The Hf_Al-Hf_Al complex in theta-Al₂O₃ (charge +1, spin 1/2, on the Al site with 6 O at a mean 1.93 Å and the Al site with 6 O at a mean 1.93 Å, about Cs symmetry, nucleus: Al with 6 O at 1.84 to 2.01 Å, 3.01 Å from the atom with the most spin, mean of 2 alike) was studied in DD-PBE0 on HSE06 geometries, where its e²qQ/h of ²⁷Al equals -1.85 MHz and its Voronoi spin population of the atom equals 0.002 electrons.

The B_Al-Ca_Al complex in AlN (charge +1, spin 1, about C1 symmetry, nucleus: Al with 4 N at 1.87 to 1.90 Å, 4.31 Å from the atom with the most spin) was studied in DD-PBE0 on HSE06 geometries, where its e²qQ/h of ²⁷Al equals 6.66 MHz and its Voronoi spin population of the atom equals -0.005 electrons.

The Al_Y-Al_Y complex in cubic Y₂O₃ [Ia-3, no. 206] (charge +1, spin 1/2, on the Y site with 6 O at a mean 2.28 Å and the Y site with 6 O at a mean 2.28 Å, about C1 symmetry, nucleus: Al with 4 O at 1.82 to 1.88 Å, part of the defect, 3.02 Å from the atom with the most spin) was studied in r2SCAN on HSE06 geometries (remark: a lower, rearranged state exists), where its e²qQ/h of ²⁷Al equals -4.91 MHz and its Voronoi spin population of the atom equals -0.005 electrons.

The Al_Hf-Ga_Hf complex in ordered Hf₀.₅Zr₀.₅O₂ [Pc, no. 7] (polar orthorhombic phase, Hf and Zr in alternate (001) planes, charge -1, spin 1/2, about C1 symmetry, nucleus: Al with 6 O at 1.85 to 2.04 Å, part of the defect, 1.85 Å from the atom with the most spin) was studied in PBEsol on HSE06 geometries (remark: this charge is never the stable one), where its e²qQ/h of ²⁷Al equals -6.49 MHz and its Voronoi spin population of the atom equals -0.007 electrons.

Within PBEsol on HSE06 geometries, Al on Ge's site in α-quartz GeO2 [P3121] (charge 0, spin 1/2, about C1 symmetry, nucleus: Al with 4 O at 1.70 to 1.87 Å, part of the defect, 1.87 Å from the atom with the most spin) (remark: HSE06, which gave the structure, may spread the hole too far) is found to have an e²qQ/h of ²⁷Al of 13.2 MHz and a Voronoi spin population of the atom of -0.010 electrons.

Within PBEsol on HSE06 geometries, Al_Si in ZrSiO₄ [I4₁/amd, no. 141] (charge +1, spin 1, about C2 symmetry, nucleus: Al with 4 O at 1.68 to 1.79 Å, part of the defect, 1.79 Å from the atom with the most spin) (remark: a lower, rearranged state exists; not a gapped ground state in this method) is found to have an e²qQ/h of ²⁷Al of -16.3 MHz and a Voronoi spin population of the atom of -0.008 electrons.